Computed values

Ba3Si2 (space group P4_32_12, No. 96) by DFT-r2SCAN -> C11 51.6 GPa, C12 18.6 GPa, C13 23.4 GPa, C33 60.1 GPa, C44 23.8 GPa, C66 10.1 GPa
La3Rh4Si4 (space group I-43m, No. 217) by DFT-r2SCAN -> interband part of Im ε(ω) at a photon energy of 3 eV 13, interband part of Im ε(ω) at a photon energy of 5 eV 8.5
K2MnV2O7 (space group P-42_1m, No. 113) by r2SCAN+U shifted to the HSE06 gap -> index of refraction at 589 nm for light polarized perpendicular to the c-axis 1.88, refractive index nc at 589 nm 1.85
NaCuZrSe3 (space group Pnma, No. 62) by r2SCAN shifted to the HSE06 gap -> long-wavelength index of refraction 2.83, high-frequency dielectric constant ε∞ 8.02, index of refraction n for 589 nm light 3.32, long-wavelength birefringence 0.368, birefringence at 589 nm 0.650, direct absorption onset at α = 1 μm⁻¹ 1.19 eV
Ba3Ti20O40 (space group C2/m, No. 12) by r2SCAN+U shifted to the HSE06 gap -> direct absorption onset at α = 10 μm⁻¹ 1.44 eV, maximum theoretical PV efficiency for a 0.5-micrometer-thick absorber (direct absorption only) 31.4 %
Mg4Ag2Au3 (space group C2/m, No. 12) by DFT-r2SCAN -> interband part of Im ε(ω) at a photon energy of 3 eV 5.1, interband part of Im ε(ω) at a photon energy of 5 eV 3.5
CeCuS2 (space group P2_1/c, No. 14) by DFT-r2SCAN -> ⟨V_Bader⟩(Ce) 19.6 Å3, ⟨V_Bader⟩(Cu) 13.0 Å3, ⟨V_Bader⟩(S) 24.1 Å3
KSi (space group I4_1/acd, No. 142) by DFT-HSE06 -> computed band gap 1.76 eV